Simulation summary

PET-OMat-S (machine-learned potential) run on rhombohedral Al4BNAs4 (#160) finished: volume = 18.8 Å³/atom
SCAN run on IrRu (R-3m) finished: density of states within about 0.2 eV of the Fermi level = 0.797 states/eV per atom, mean Fermi velocity = 7.681 10⁵ m/s
PBEsol run on monoclinic Ca2Ga3Si (#8) finished: density of states within about 0.2 eV of the Fermi level = 0.403 states/eV per atom, shear modulus (Hill average) = 32.47 GPa, Young's modulus (Hill average) = 81.77 GPa, Drude plasma energy (mean over directions) = 3.846 eV, resistivity times mean free path, ρλ (mean over directions) = 18.67 10⁻¹⁶ Ω m², Poisson's ratio (Hill average) = 0.259
r2SCAN run on tetragonal CuGa3P2Te2 (#115) finished: formation energy = -0.39 eV/atom